Calculated properties

ordered CoPSe0.25S0.75 (R3, no. 146), +1.2% biaxial strain in the (10-10) plane / PBEsol / static dielectric constant 27.9
B3N2P (Imm2, no. 44), +3.6% biaxial strain in the (100) plane, other dimensions held / evGW0@r2SCAN / calculated E_g^dir 1.647 eV
RbRaF6 (Pm-3, no. 200), +2% uniaxial strain along [001], other dimensions held / r2SCAN (remark: without LO-TO splitting) / maximum zone-center phonon frequency (no LO-TO splitting) 325 cm^-1
K2PtS2 (Cmc21, no. 36), at 2 GPa / SCAN / calculated electronic band gap 1.64 eV
LaPtZn2 (R3m, no. 160) / HSE12s / mean density of states in a window of roughly ±0.2 eV centred on E_F 0.553 states/eV per atom / mean Fermi velocity ⟨v_F⟩ 4.793 10⁵ m/s
Hf2NbAu (P4/mmm, no. 123) / PBEsol / second-order elastic constant C13 125.8 GPa / second-order elastic constant C33 170.5 GPa / second-order elastic constant C44 74.64 GPa / Hill-averaged Poisson ratio 0.381
BaScPd2Ga2 (P-3m1, no. 164), on the lattice of BaYPd2Ga2 / SCAN+rVV10 / calculated electronic band gap 0.00 eV
BaPtInSn2 (Imm2, no. 44), +0.8% biaxial strain in the (001) plane / r2SCAN / calculated electronic band gap 0.00 eV
CsNaOsO4 (I-4, no. 82) / PBEsol / min. optical phonon freq. at Γ (imag. as negative) 69.68 cm^-1
NaGaGeO4 (I-4) / r2SCAN / electron band mass 0.41 m0
BAl4As5 (I-4, no. 82) / DD-RSH-CAM / calculated E_g^dir 2.545 eV
ordered NaSn0.5Ge0.5Cl3 (R3, no. 146) / PET-MAD-S 1.6 (machine-learned potential) / formation energy from the elements -1.45 eV per atom